Simulation summary

Mn3Sr2Sb2O2 (No. 139), AFM, alternating (100) planes
functional: r2SCAN
calculated band gap: 0.00 eV

NaBa2O6At (Fm-3m), -3.6% uniaxial strain along [001]
functional: HSE06
calculated band gap: 2.93 eV

SrAs2Se3S (No. 1), 59% unlike-species pairs, P1 ordering
functional: MN15
calculated band gap: 3.21 eV

Ga4AgCuAs2Te4 (No. 21), at 8 GPa
functional: HSE06
calculated band gap: 1.27 eV